First-principles data

V2AgO6 (P-1), (110) slab, 9.9 Å thick / r2SCAN / electron affinity: 6.51 eV
La2RhSn4 (Amm2), (110) slab, 8.1 Å thick / r2SCAN+rVV10 / density of states within about 0.2 eV of the Fermi level: 0.641 states/eV per atom
CsSnSbBr6 (P312), (11-20) surface, 11.2 Å film / r2SCAN / surface energy: 0.05 J/m2
Ni4AgCu4Sn3 (Cm), point defect Ga(Sn) (next to 2 Ag, 6 Cu and 4 Ni), 1/9 substitution / r2SCAN / substitution energy: -0.53 eV
Ta3Nb3Pt2 (R32) / HSE06 / density of states within about 0.4 eV of the Fermi level: 0.774 states/eV per atom
Al6Ge5 (R-3c), Ag substituting for Al, 1 in 24 / r2SCAN (remark: doubtful) / substitution energy: 1.10 eV
Ta3Ni4 (I4/mmm) / r2SCAN+rVV10 / density of states within about 0.2 eV of the Fermi level: 0.461 states/eV per atom
CuZn2GaSe4 (R3m) / PBEsol / density of states within about 0.4 eV of the Fermi level: 0.207 states/eV per atom